First-principles data

N at the coincidence interface of Rh(111) with N-terminated wurtzite AlN(000-1), Γ = 1/0.75 atoms/nm², 4:3 interface supercell, twisted by 30°, AlN lattice strained -0.1% and -0.1% by r²SCAN (remark: this method missed its lab check; an idealized interface, with no sites tried inside the AlN; includes a transfer of charge that parted faces wouldn't have) → Δ(2γ_int) per solute atom in the Rice-Wang model, solute on the AlN fracture surface (negative = embrittling) -0.99 eV, change in work of separation per unit area, solute on the AlN fracture surface -0.21 J m⁻²
O at the coherent interface of Cu(111) with two sheets of h-BN, one solute atom per 0.66 nm², matched at 1:1 surface cells, rotated by 0°, BN strained by 0.7% and 0.7% by r2SCAN+rVV10 (remark: the same calculation in r2SCAN missed its lab check; an idealized interface, with no sites tried inside the BN) → Rice-Wang ΔW_sep per solute, solute retained on the cleaved Cu surface (< 0 embrittling) 0.09 eV, segregation-induced change in ideal work of fracture per unit area, solute ending up on the Cu fracture surface 0.02 J m⁻²
Co at the coincidence heterointerface formed by Ta-terminated trigonal Ta2N(0001) and Cu(111), Γ = 1/0.72 atoms/nm², 13:9 interface supercell, twisted by 13.9°, Ta2N lattice strained -1.2% and -1.2% by r²SCAN (remark: this method missed its lab check; an idealized interface, with no sites tried inside the Ta2N; the conductor would break within itself first) → Rice-Wang ΔW_sep per solute, solute retained on the cleaved Cu surface (< 0 embrittling) 0.29 eV, segregation-induced change in ideal work of fracture per unit area, solute ending up on the Cu fracture surface 0.06 J m⁻²
Mo Σ7 (321)[-111] symmetric tilt GB (bcc) containing O, solute concentration at the boundary of 1 atom/0.93 nm² by r²SCAN (remark: only its sign was checked against measurements) → change in Griffith work of interfacial separation per solute atom (Rice-Wang, negative if embrittling), solute kept at the site where cleavage finds it -1.45 eV, ΔW_sep (solute at its as-cleaved surface site) -0.25 J m⁻²
substitutional Zr on the Ni site at the Σ3 (112)[1-10] symmetric tilt grain boundary of CsCl-type NiAl, solute concentration at the boundary of 1 atom/0.80 nm² by GGA-PBEsol (remark: not checked against measurements) → free-surface minus interface segregation energy per solute atom (Rice-Wang, negative = embrittling), with the most stable site on either fracture surface -1.43 eV
fluorine at the coincidence-lattice interface between the (001) faces of Mo and TiN, Γ = 1/0.79 atoms/nm², 8:9 interface supercell, twisted by 45°, TiN lattice strained -0.7% and -0.7% by r²SCAN (remark: this method missed its lab check; an idealized interface, with no sites tried inside the TiN) → Rice-Wang ΔW_sep per solute, solute retained on the cleaved Mo surface (< 0 embrittling) -2.01 eV, segregation-induced change in ideal work of fracture per unit area, solute ending up on the Mo fracture surface -0.41 J m⁻²
Th at the Σ5 (310)[001] symmetric tilt grain boundary in fcc Ir, one solute atom per 0.94 nm² by r²SCAN (remark: only its sign was checked against measurements) → free-surface minus interface segregation energy per solute atom (Rice-Wang, negative = embrittling), with the most stable site on either fracture surface -1.45 eV, segregation-induced change in ideal work of fracture per unit area, solute at its most stable site on either fracture surface -0.25 J m⁻²
fcc Cu symmetric tilt Σ5 (210)/[001] GB with Ta solute, solute concentration at the boundary of 1 atom/0.86 nm² by GGA-PBEsol (remark: only its sign in r2SCAN was checked against measurements) → change in Griffith work of interfacial separation per solute atom (Rice-Wang, negative if embrittling), solute kept at the site where cleavage finds it 1.70 eV
substitutional Cl on the Al site at the Σ3 (111)[1-10] symmetric tilt grain boundary of CsCl-type RhAl, solute concentration at the boundary of 1 atom/0.61 nm² by r²SCAN (remark: not checked against measurements; the fracture surfaces are metastable) → free-surface minus interface segregation energy per solute atom (Rice-Wang, negative = embrittling), with the most stable site on either fracture surface -3.60 eV, segregation-induced change in ideal work of fracture per unit area, solute at its most stable site on either fracture surface -0.94 J m⁻², free-surface segregation energy ΔE_seg^FS in RhAl, relative to the solute on a substitutional bulk site, for the most stable site on either fracture surface (negative = segregation favored) -5.30 eV
P at the coincidence interface of Cu(111) with β-Si3N4(0001), one solute atom per 0.50 nm², matched at 9:1 surface cells, rotated by 0°, Si3N4 strained by -0.3% and -0.3% by RPBE (remark: the same calculation in r2SCAN missed its lab check; an idealized interface, with no sites tried inside the Si3N4; the conductor would break within itself first; the fracture surfaces are metastable; includes a transfer of charge that parted faces wouldn't have) → Δ(2γ_int) per solute atom in the Rice-Wang model, solute on the Si3N4 fracture surface (negative = embrittling) 0.29 eV
As_Si substitutional defect at the (111) twin boundary in MnP-type NiSi, solute concentration at the boundary of 1 atom/1.14 nm² by GGA-PBEsol (remark: not checked against measurements; the cut leaves faces that lie above the crystal's plain ones) → free-surface minus interface segregation energy per solute atom (Rice-Wang, negative = embrittling), with the most stable site on either fracture surface -1.04 eV
ruthenium at the coincidence-lattice interface of rhodium (111) with the (0001) face of β-phase Si3N4, Γ = 1/1.56 atoms/nm², 25:3 interface supercell, twisted by 30°, Si3N4 lattice strained 2% and 2% by RPBE (remark: the same calculation in r2SCAN missed its lab check; an idealized interface, with no sites tried inside the Si3N4) → Rice-Wang ΔW_sep per solute, solute retained on the cleaved Rh surface (< 0 embrittling) -0.08 eV